DFT results

NH2/NH-terminated a-Si3N4 (4.3 NH2 nm⁻², 4.3 NH nm⁻²), Al atom (bonded to 3 Cl, and to N of the surface) of intact adsorbed AlCl3, adsorbed at a surface density of 0.86 × 10¹⁴ per cm² by PBEsol ΔSCF on r2SCAN+rVV10 geometries (remark: its lab check passed, but had no case like this; one small patch, and a learned potential made the glass; the surface is metastable, as it has a lower form; its calibration, in a metal, may not carry over) -> Al 2p3/2 XPS peak position on a binding-energy scale zeroed at the adsorbate-free surface's vacuum level and calibrated with one measured line 78.56 eV
gaseous CoI(CO)⁺, cation of: carbonyliodocobalt by ωB97M-V//ωB97X-D3(BJ) (remark: a ground state's spin is unsure) -> ground-state spin multiplicity (2S + 1) 4
gas-phase reaction SiI3N(C(CH3)(NCH(CH3)2))(CH(CH3)2) → SiI3NHCH(CH3)2 + CH3CH(CH3)NCCH2 by ωB97M-V//PBE0-D3(BJ) (remark: not checked against measurements) -> reaction enthalpy at 298 K 144.3 kJ/mol
reaction Mo((CH3)3CN)2(N(CH3)2)2* → Mo((CH3)3CN)2(CH3NCH2)(N(CH3)2)* + H* on Mo(110) precovered with 3.4 C2H5 per nm², supercell area of 1.75 nm² by RPBE//rev-vdW-DF2 (remark: the layer rearranges into a higher form than its reference, and a lower one may exist) -> TS energy vs. gas-phase reactant 3.54 eV, ETS(covered) − ETS(clean), both relative to the gas phase 3.49 eV
bare Ru(0001) versus amorphous HfO2 with 6.7 OH per nm², initial uptake of dichlorobis(cyclopentadienyl)hafnium after the inhibitor acetylacetone (enol) (100 Pa; a full layer wherever it stays), precursor at 10 Pa by transition-state theory on rev-vdW-DF2//r2SCAN+rVV10 (no better than guessing on published processes) (remark: this method missed its lab check on sticking probabilities; first steps on ideal surfaces, not a film's selectivity; one patch of a glass that a learned potential made; the limits are for a further step that takes 1 s or no time; this approach missed its lab check on selectivity; uptake on HfO2 is rough; uptake on Ru(0001) is rough) -> lower limit of log_10[R_uptake(Ru(0001))/R_uptake(HfO2)] at 150 °C 15.9, lower limit of log_10[R_uptake(Ru(0001))/R_uptake(HfO2)] at 250 °C 12.3, orders of magnitude by which uptake on Ru(0001) is faster than on HfO2 at 150 °C, upper limit 17.3, orders of magnitude by which uptake on Ru(0001) is faster than on HfO2 at 250 °C, upper limit 13.6
previously adsorbate-free noncrystalline InGaZnO4 surface in which 0.9 oxygen atoms per nm² have been exchanged for sulfur, 1.16 nm² supercell by HSE06//r2SCAN+rVV10 (remark: one patch of a glass that a learned potential made) -> VBM of the upper half of the slab vs. vacuum -8.07 eV, LUMO energy of the top half of the slab with respect to the vacuum level -5.07 eV
clean cobalt (0001) surface, reaction Hf(NMe2)4 → C8H23HfN4* + H* (by C-H scission; Hf(NMe2)4 = tetrakis(dimethylamido)hafnium) at a full inhibitor layer of acetylacetone (enol) (bound by Hacac → C5H7O2* + ½ H2; 2.7 per nm²), less one molecule per cell,, surface cell area 1.47 nm² by r2SCAN+rVV10 (remark: not checked against measurements) -> ETS − E(separated reactants) -0.20 eV, activation energy Ea referenced to the adsorbed state 0.53 eV, ΔEr for forming the adsorbed products from the non-interacting reactants -0.88 eV
a-Al2O3/a-SiO2 interface with a nearby oxygen vacancy, 1.7 Å deep in a-SiO2 from interface 1, bonded to 2 Si, for EF at the valence band edge of a-Al2O3 and O2 molecules as the reservoir by HSE06 hybrid DFT (remark: one site in one model; not converged with the cell's size; not checked against measurements) -> formation energy of the defect with charge q = +2 -0.51 eV
Si (elemental silicon) [Fd-3m], (111)[11-2] shear superimposed on a constant hydrostatic tensile stress of 2 GPa, other stress components relaxed, stress and strain relative to the hydrostatic state by r2SCAN meta-GGA -> volume strain εV under 1.4% applied shear strain 0.0 %, volume strain εV under 3.5% applied shear strain 0.0 %, volume strain εV under 7% applied shear strain -0.1 %, volume strain εV under 10.5% applied shear strain -0.2 %, volume strain εV under 14% applied shear strain -0.5 %, volume strain εV under 17.5% applied shear strain -0.9 %
amorphous-SiO2/β-Ga2O3(-201) stack, O atom (bonded to 1 Si at 1.64 Å and 2 Ga at 2.04 to 2.08 Å; 1.3 Å into the β-Ga2O3 from the interface) in a stack by HSE06 ΔSCF (remark: atoms' shifts narrowly missed their lab check; one small model of the interface) -> O 1s CLS vs. the average BE in the β-Ga2O3 interior 0.73 eV
the aqueous cleavage of the Si-N bond of Si(CH3)(OH)2-NHSiH3 (a cluster model of SiCN) by water (helped by H3PO4), 3 further explicit waters, etchant at 1 mol/L, associative path by r2SCAN-D4/SMD//B3LYP-D4 (remark: this method missed its lab check; ωB97M-V's Si-N barriers are far below those from measured etch rates) -> effective activation Gibbs energy at 25 °C (maximum rise above the lowest preceding minimum, reactants included) 40.4 kJ/mol, per-bond log10 TST rate (rate in s⁻¹) for 1 M etchant at T = 25 °C 5.7
the gas-phase reaction ZnMe(tBu) → ZnHMe + Me2C=CH2 by ωB97M-V//PBE0-D3(BJ) (remark: not checked against measurements) -> reaction enthalpy at 298 K 65.6 kJ/mol, ΔG (298 K, 1 bar) 20 kJ/mol, ΔG (500 K, 1 bar) -13 kJ/mol, ΔG (700 K, 1 bar) -46 kJ/mol
α-quartz SiO2 [P3221], Pd migration by the interstitial mechanism, path: the lowest for long-range travel along one line, charge +1 by DFT (PBEsol) (remark: not checked against measurements) -> Em 0.34 eV
tetragonal lead(II) titanate [P4mm], substitutional C impurity at the Ti site (C(Ti)) by HSE06 hybrid DFT (remark: a charge may not be stable; a further charge may be stable) -> highest stable charge state 2 e, lowest stable charge state 0.00 e
wurtzite Al0.67Sc0.33N with substitutional Zn (4.17% of cations) and substitutional O (4.17% of anions), zero pressure, one Al30Sc16Zn2N46O2 SQS, single-domain state by r2SCAN+rVV10 (remark: not checked against measurements) -> elastic constant C11 306 GPa, elastic constant C12 155 GPa, elastic constant C13 132 GPa, elastic constant C33 191 GPa, elastic constant C44 102 GPa
Co on W's site in free-standing monolayer 2H-WSe2 by rev-vdW-DF2 (remark: not checked against measurements) -> E_form (neutral, hcp Co and bcc W references) 2.99 eV
NH3-covered N/Ti-terminated TiN(100), supercell area of 1.07 nm² by rev-vdW-DF2 (remark: not checked against measurements) -> average adsorption energy per adsorbate at a coverage of 0.9 nm⁻² (negative if bound) -0.86 eV, average adsorption energy per adsorbate at a coverage of 3.7 nm⁻² (negative if bound) -0.80 eV, average adsorption energy per adsorbate at a coverage of 5.6 nm⁻² (negative if bound) -0.77 eV, average adsorption energy per adsorbate at a coverage of 7.5 nm⁻² (negative if bound) -0.68 eV, average adsorption energy per adsorbate at a coverage of 11.2 nm⁻² (negative if bound) -0.48 eV
gaseous ZnMe(tBu), name: (tert-butyl)(methyl)zinc by ωB97M-V//ωB97X-D3(BJ) (remark: not checked against measurements; more diffuse functions might bind the anion more; the ion is at best metastable) -> adiabatic electron affinity EA_ad -0.41 eV, anion vertical electron detachment energy (VEDE) 0.17 eV
O-site Cl dopant in amorphous InGaZnO (In/Ga/Zn = 4/2/3), at an O site with original In–O bond lengths of 2.07, 2.10 and 2.17 Å, EF at the CBM, referenced to ½Cl2 and ½O2 by HSE06 hybrid DFT (remark: a learned potential made the glass; not checked against measurements; one site in one model; the ion has left its site, so it's more like an interstitial near a neutral vacancy) -> formation energy at charge -1 2.59 eV
gas-phase dissociative ionization e⁻ + InH(OEt) → In(OEt) + H⁺ + 2 e⁻ by r2SCAN-D4//ωB97X-D3(BJ) (remark: not checked against measurements) -> thermochemical onset at 0 K 14.63 eV
Si2N2O [Cmc21], Fe on Si's site, charge 0, spin 2, about C1 symmetry, nucleus: Si with 1 O at 1.62 Å and 3 N at 1.70 to 1.73 Å, 3.11 Å from the atom with the most spin by DD-PBE0 on HSE06 geometries (remark: the isotropic part lacks core polarization) -> ²⁹Si isotropic hyperfine coupling constant -4.45 MHz, anisotropic HF interaction constant b for ²⁹Si (defined by A∥ = a + 2b) -0.71 MHz
the gas-phase dissociative electron attachment e⁻ + AsH2(NH2) → AsH2 + NH2⁻ by r2SCAN-D4//ωB97X-D3(BJ) (remark: not checked against measurements) -> thermochemical onset at 0 K 1.97 eV
bixbyite diindium trioxide [Ia-3], substitutional Ag impurity at the In site (Ag(In)), Wyckoff position 24d, coordinated by 6 O at an average distance of 2.19 Å by HSE06 hybrid DFT (remark: less sure for a partly filled d or f shell; the host's gap may be too narrow) -> (+/0) thermodynamic transition level above the valence band edge 0.73 eV, (+/0) thermodynamic transition level below the conduction band edge 1.87 eV, (0/-) thermodynamic transition level above the valence band edge 1.92 eV, (0/-) thermodynamic transition level below the conduction band edge 0.69 eV
hydroxylated α-Al2O3(0001) (15.3 bridging OH/nm²), Cl atom (in Cl3Ti; bonded to Ti; accepting an H bond from O; Cl-Ti 2.27 Å; one of 2 alike) of the adsorbed product of the step O-H* + TiCl4 → O-TiCl3* + HCl, adsorbed at a surface density of 0.73 × 10¹⁴ per cm² by PBEsol ΔSCF on r2SCAN+rVV10 geometries (remark: its lab check passed, but had no case like this; the product may have lower forms) -> Cl 2p3/2 XPS peak position on a binding-energy scale zeroed at the adsorbate-free surface's vacuum level and calibrated with one measured line 202.63 eV
B substituting for one Si atom at a depth of 2.8 Å in Si/Ti-terminated C54-TiSi2(131), cell edges a₀ < b₀ < c₀ by BEEF-vdW on rescaled rev-vdW-DF2 geometries (remark: the same calculation in rev-vdW-DF2 missed its lab check on pure metals) -> substitutional impurity formation energy (μ_B set by gaseous BH3 minus 3/2 H2, μ_Si by bulk solid Si) 0.55 eV, E_seg (vs. equivalent site 4.6 Å deep, negative when this site is preferred) -0.23 eV
the reaction Rh(Me-amd)(CO)2* → Rh(CH3NC(CH3)NCH2)(CO)2* + H* on Rh(111), Me-amd: N,N'-dimethylacetamidinate by harmonic transition-state theory on optB88-vdW//rev-vdW-DF2 (remark: the same calculation in rev-vdW-DF2 missed its lab check on barriers) -> lg(k_fwd/s⁻¹) at 200 °C 7.8, lg(k_fwd/s⁻¹) at 300 °C 8.9, lg(k_fwd/s⁻¹) at 400 °C 9.7, log10 γ at 300 °C, γ = reaction probability per gas-surface collision 0.0
reaction Ti(C2H4)CpCl2* → TiCpCl2* + C2H4* on Al-terminated γ-TiAl(110) by rev-vdW-DF2 (remark: this method missed its lab check) -> forward activation barrier from the adsorbed reactant 0.43 eV
Ni2Al3 [P-3m1], Cu on Ni's site by RPBE (remark: not checked against measurements) -> defect formation energy relative to the lowest-energy Cu site at the Ni-rich limit where a native defect becomes spontaneous 0.14 eV, defect formation energy relative to the lowest-energy Cu site at the Al-rich limit where a native defect becomes spontaneous 0.00 eV, E_f − E_f,min for Cu sites at mid-range chemical potentials 0.00 eV
the gas-phase ligand exchange WOCl4 + SiH2I2 → WOCl3I + SiH2ClI by PBE0-D3(BJ)//ωB97X-D3(BJ) (remark: not checked against measurements) -> enthalpy of reaction at 298 K -3.7 kJ/mol
reaction TiCl2(NH2)(g) + e⁻ → TiCl2(g) + NH2⁻(g) by r2SCAN-D4//ωB97X-D3(BJ) (remark: not checked against measurements) -> thermochemical onset at 0 K 3.39 eV
gaseous Al(NCO)2, name: bis(isocyanato)aluminium by binary-encounter-Bethe (BEB) theory on Hartree-Fock orbitals with an ωB97M-V threshold (remark: not checked against measurements) -> peak electron-impact total ionization cross section (TICS) 10.5 Å², electron kinetic energy at the ionisation cross-section peak (E_peak) 86 eV
YPb2 [Cmcm], r2SCAN structure, axes c < a < b by DFT (PBEsol) -> ballistic conductance per unit area across the (111) plane 0.514 ×10¹⁵ S/m²